First-principles data

We ran PET-MAD-S 1.6 (machine-learned potential) on Na$_{2}$HF in #123 and found that its volume is 12.6 Å³ per atom. When the PbCdSSe (11$\bar{2}$0) surface in #160 (t$_{film}$ = 6.3 Å) is calculated with PBE0@PBE, the calculated smallest direct gap is 3.143 eV. When TiNbN$_{2}$ in #187 is calculated with MACE-MPA-0 (machine-learned potential), the volume is 10.4 Å³ per atom. We ran r²SCAN on the (110) surface of B2 CoAl in Pm-3m (12.0 Å film) (remark: doubtful: it includes the strain energy of another functional's geometry) and found that its surface energy is 2.40 J/m².